Simulation summary

r2SCAN meta-GGA run on HfNbZn (space group Amm2) finished: volume = 17.9 Å^3/atom
r2SCAN meta-GGA run on Fe4 Ga3 Ti2 (space group P-3m1) finished: ω_p = 2.29 eV, r.m.s. Fermi speed = 2.30 ×10⁵ m/s, ρλ = 23.6 ×10⁻¹⁶ Ω m², lowest free-carrier plasma energy = 2.15 eV, maximum Drude plasma frequency = 2.35 eV, resistivity × MFP along the best axis = 22.6 ×10⁻¹⁶ Ω m²
HSE06 hybrid DFT run on LiScSe2 (space group R-3m) finished: calculated electronic band gap = 2.00 eV
r2SCAN meta-GGA run on Ca1 P3 Ru4 (space group P4/mmm) finished: elastic stiffness C11 = 252 GPa, elastic stiffness C12 = 124 GPa, elastic stiffness C13 = 43.2 GPa, elastic stiffness C33 = 120 GPa, elastic stiffness C44 = 45.7 GPa, elastic stiffness C66 = 149 GPa
r2SCAN+rVV10 run on zinc phosphorus trisulfide (Zn2P2S6) (space group R-3) finished: convex hull distance ΔE_hull = 0.0 meV per atom, E_coh = 3.42 eV atom⁻¹, density ρ = 3.25 g/cm³ [expt.: Zn2P2S6 (monoclinic, C2/m): density = 3.207 g/cm³ (calculated from X-ray cell)]
r2SCAN+rVV10 run on C5H6ClN3O2 (space group P-1) finished: electron effective mass m* = 4.90 m_0
r2SCAN with spin–orbit coupling run on Bi2 S5 Sr2 (space group P-3m1) finished: magnitude of the valence-band spin splitting = 0.00 meV, valence-band spin-splitting constant = 0.00 eV Å, conduction-band spin splitting = 0.00 meV, conduction-band spin-splitting constant α = 0.00 eV Å
r2SCAN meta-GGA run on Nb2 W3 (space group I4/mmm) finished: interband imaginary permittivity ε″ at 0.5 eV = 56, interband imaginary permittivity ε″ at 0.75 eV = 38, interband imaginary permittivity ε″ at 1 eV = 25, interband imaginary permittivity ε″ at 1.25 eV = 28, interband imaginary permittivity ε″ at 1.5 eV = 30, interband imaginary permittivity ε″ at 2 eV = 24